initially bare β-Si3N4(10-10), then modified (added HF: 0.8 per nm²), recoil ejection of SiF from the surface, kick along the outward normal to the group SiF as a whole, which has 3 Si-N bonds to the surface and whose Si lies 1.58 Å below the highest atom, 1.32 nm² cell at 0 K, one trajectory after a recoil of 15.37 eV by r2SCAN molecular dynamics -> normal kinetic energy of SiF at 96.31 fs 1.07 eV